Formula & System & Theory & Remark & Result \\
\hline
reaction Rh(cod)(Cp)* → Rh(cyclo[CH2CH2CHCHCH2CHCHCH])(Cp)* + H* on Rh(111) precovered with 7.6 CO per nm² & 1.57 nm² cell, cod: 1,5-cyclooctadiene & rev-vdW-DF2 & this method missed its lab check on clean surfaces' barriers; the barrier may be too high, as the path starts above the reactants' lowest state & transition-state energy relative to the adsorbed reactant 1.11 eV; difference in gas-referenced transition-state energy between the covered and clean surfaces (covered − clean) -0.67 eV \\
H2O2* → OOH* + H* on EtCp-precovered Mo(110) (2.3 EtCp/nm²) & 1.75 nm² cell & r2SCAN+rVV10//rev-vdW-DF2 & the same calculation in rev-vdW-DF2 missed its lab check on clean surfaces' barriers; an adsorbed state may be short-lived; only an estimate, as no saddle converged; the top lies below the separated reactants or products & transition-state energy relative to the adsorbed reactant -0.12 eV \\
reaction Ru(CH2CHCH2)2(cod)* → Ru(CH2CHCH2)(CH2CCH2)(cod)* + H* on Ru(0001) precovered with 7.5 NH per nm² & 1.59 nm² cell, cod: 1,5-cyclooctadiene & rev-vdW-DF2 & this method missed its lab check on clean surfaces' barriers; the layer has a lower arrangement that the search missed & transition-state energy relative to the adsorbed reactant 0.62 eV \\